Simulation summary

Compound & Space group & Case & Functional & Remark & Result \\
\hline
(001)-oriented TmNb3MoS8 surface & Cmcm, no. 63 & - & RPBE & on (001), nearest to Tm & DFT-RPBE CO2 dissociation barrier starting from the gas-phase molecule 0.51 eV; RPBE dissociative adsorption energy of CO2 (adjacent fragments) 0.39 eV; CO2 dissociation TS energy (RPBE) 0.51 eV \\
NaBa6GdZr2Ti6O24 & Cm, no. 8 & - & r²SCAN & - & density 5.84 g/cm3; ΔE vs. competing phases 37 meV atom⁻¹; cohesive energy per atom 6.52 eV/atom \\
CsLa2Ir2Si7 & Cmcm, no. 63 & - & r²SCAN & - & density 6.53 g/cm3; cohesive energy per atom 5.33 eV/atom; electronic density of states at the Fermi level N(EF) 0.33 per eV per atom \\
CsLuHf2O6 & R-3, no. 148 & - & r²SCAN & - & compression modulus 55 GPa \\
NaAcN2H2 & C2/m, no. 12 & - & PBEsol, at the ground state's structure & - & estimated energy of the trivalent cerium 5d state below the bottom of the conduction band -0.47 eV \\
(010)-oriented ZrSn2 surface & Cmcm, no. 63 & - & RPBE & - & DFT-RPBE adsorption energy Ead of molecularly adsorbed N2 -0.24 eV \\
LaMn2Ge2 & I4/mmm & - & r²SCAN & - & compression modulus 79 GPa \\
RbAgZrSeS2 & Cmcm, no. 63 & - & DD-RSH-CAM with spin-orbit coupling & - & calculated DD-RSH-CAM minimum direct gap minus fundamental gap 0.00 eV \\
YNbN2 & Pnma & - & r²SCAN & - & modulus of rigidity (G) 135 GPa; modulus of elasticity 337 GPa \\
(101)-oriented BaSrZrTiN4 surface & P4mm, no. 99 & - & r²SCAN & - & specific surface energy 1.2 J m⁻² \\
Li11CuZr4Nb4Te8O48 & P1, no. 1 & - & r2SCANh & - & ΔEf -2.1 eV/atom \\
AuAl15Ti8O40 & Pm & - & HSE & - & calculated VBM–CBM gap 3.2 eV \\
YRhMoO6 & P2_1/c, no. 14 & - & r²SCAN & - & net magnetization 0.0 μB per atom \\
LuTa2C3 & Immm, no. 71 & - & r²SCAN & - & modulus of rigidity (G) 205 GPa; modulus of elasticity 490 GPa \\
LiBaCdInSe4 & I-4, no. 82 & - & DD-RSH-CAM with spin-orbit coupling & - & calculated VBM–CBM gap 2.8 eV \\
(100)-oriented W3Ni2Ir3 surface & Amm2, no. 38 & sites: 1 & RPA, on RPBE's structures & - & H2O adsorption energy E_ads calculated within the random-phase approximation (RPA) -0.84 eV; NH3 adsorption energy E_ads calculated within the random-phase approximation (RPA) -1.30 eV; RPA adsorption energy difference (H2O minus NH3) 0.46 eV \\